DFT results

At the SevenNet-0 (machine-learned potential) level, Ti2ZrHf3N6 (C2/m, no. 12) shows a minimum optical phonon frequency ω_min at the Γ point (imaginary modes negative) of 94.90 1/cm. At the r2SCAN level, the (100) face of anhydrite (calcium sulphate) (Cmcm, no. 63) (thickness t = 10.5 Å) shows a specific surface energy of 0.35 J m-2. At the rev-vdW-DF2 level, ordered W0.5Mo0.5Te2 (Pmmn, no. 59) (remark: doubtful) shows a conduction-band effective mass of 0.47 m0. At the PBEsol level, the (001) face of rock-salt titanium mononitride (thickness t = 12.6 Å) shows an average DOS within approximately ±0.2 eV of the Fermi level of 0.347 states/eV per atom. According to PBEsol, the (100) face of γ-aluminium hydride (thickness t = 8.1 Å) has an ionization potential of 5.44 eV. At the r2SCAN level, the (100) surface of Ga2AlP2As (I-4m2) (7.8 Å film) (remark: doubtful: it includes the strain energy of another functional's geometry) shows a specific surface energy of 0.87 J m-2. According to PBE+D3(BJ), a sheet of ZrPbPBr (Pmn21) (2 layers) has a mean NN distance of 2.659 Å, a z_max − z_min of the atomic positions of 16.61 Å and a mean layer spacing of 9.103 Å. At the PBE level, Au5Pt3Sr8As8 (Amm2, no. 38) shows a mean interatomic distance between gold and its 3 nearest neighbouring atoms of 2.588 Å. At the MS2 level, the (100) face of Cu6Ni (C2/m, no. 12) (thickness t = 12.6 Å) (remark: doubtful: the k-mesh, or the interpolation on it, may be too coarse) shows an average DOS within approximately ±0.2 eV of the Fermi level of 0.457 states/eV per atom. At the EAM (force field) level, MoW6 (C2/m, no. 12) shows an average volume per atom of 15.9 Å³ per atom. At the MACE-MPA-0 (machine-learned potential) level, the (11-20) face of YAlO3 (yttrium monoaluminate) (R-3c, no. 167) (thickness t = 8.0 Å) shows a specific surface energy of 1.17 J m-2. In experiments on undoped SiC (α, P63mc), the band gap is 2.99 eV (300 K, indirect). At the PBE level, substitutional In on the Si site (site 2 of 2) in SiC (carborundum) (Cmc2_1, no. 36) (doped with 6.25% indium and biaxially strained by +2% in the (11-20) plane) (remark: doubtful) shows a computed largest eigenvalue gap in the neighborhood of the Fermi level of 1.590 eV. According to MACE-MPA-0 (machine-learned potential), I substituting for Cl in a sheet of ZrNCl (1 in 8) has a substitution energy E_sub of 1.14 eV. At the HSE06@PBE level, a freestanding sheet of MoSeTe (Cm, no. 8) (2-layer) shows a computed electronic band gap of 1.42 eV. According to PBE0, Al2GaAs2Sb (P3m1, no. 156) has a computed largest eigenvalue gap in the neighborhood of the Fermi level of 1.503 eV and a computed electronic gap between occupied and empty levels of 1.503 eV. According to PBE, Cd6SeS2Te3 (P31m, no. 157) has an average volume per atom of 31.9 Å³ per atom. According to RPBE, the (010) face of Ge3SSeTe (Cm, no. 8) (thickness t = 4.0 Å) has an EA of 3.81 eV. At the PBE level, a (001) film of Nb (about 12 Å thick, with Fe for the outermost Nb) shows a mean NN distance of 2.716 Å, a z_max − z_min of the atomic positions of 9.016 Å and a nearest-neighbor distance between a substituted site and the rest of the film of 2.620 Å. At the PBE level, SrFe2As2 (strontium iron arsenide) (I4/mmm, no. 139) (remark: doubtful) shows an average DOS within approximately ±0.2 eV of the Fermi level of 0.655 states/eV per atom. According to r2SCAN, CdLi4Na2Cl8 (I4/mmm, no. 139) (remark: doubtful) has a directional harmonic mean hole mass ⟨1/mh*⟩⁻¹ of 1.797 m0. According to LDA, SbTaS2Se2 (P-6m2, no. 187) has an average DOS within approximately ±0.4 eV of the Fermi level of 0.562 states/eV per atom. At the PBEsol level, KLuF4 (potassium lutetium tetrafluoride) (R-3m, no. 166) shows a bulk modulus of 58 GPa. According to revPBE, a freestanding sheet of SnTiHf2S8 (P2/m, no. 10) (2-layer) has an ionization potential of 6.25 eV. According to PBE, the (10-11) face of Ge2Sn (P-3m1, no. 164) (film thickness: 7.0 Å, termination: H) has a centre-to-centre vertical distance between the film's highest and lowest atoms other than hydrogen of 4.684 Å and a shortest distance between non-H atoms of 2.485 Å. According to PBE0@PBE, the (100) face of SnSi2Ge3 (I-4m2, no. 119) (film thickness: 8.1 Å, termination: H) has a computed minimum direct energy gap of 2.158 eV. At the PBEsol level, MgHg4Te5 (I-4m2) shows an E_form of -0.27 eV atom⁻¹. According to r2SCAN, the (110) face of CuPt2Co (Pmmm, no. 47) (thickness t = 6.5 Å) (remark: doubtful: it includes the strain energy of another functional's geometry) has a specific surface energy of 1.73 J m-2. According to PBE, Ga2InScO6 (Cm, no. 8) has an E_form of -2.21 eV atom⁻¹. According to MACE-MPA-0+D3(BJ) (machine-learned potential), neutral antisite Zr on the Hf sublattice (site 1 of 2) in ordered Hf0.75Zr0.25O2 (P-4m2, no. 115) (48-atom host supercell, chemical potentials taken from the elemental phases) has a ΔEf of 0.62 eV. According to r2SCAN, substitutional Mn on the Ta site in ordered Ta0.5Nb0.5Cr2 (F-43m, no. 216) (1-in-4 replacement) (remark: doubtful: it includes the strain energy of another functional's geometry) has a substitution energy E_sub of 0.64 eV. At the SevenNet-0 (machine-learned potential) level, PbCdSSe (R3m) shows an E_form of -0.48 eV atom⁻¹. At the r2SCAN level, Se substituting for As (site 4 of 6) in In5GaAs6 (Pm) (16.7% Se) shows a computed electronic gap between occupied and empty levels of 0.000 eV.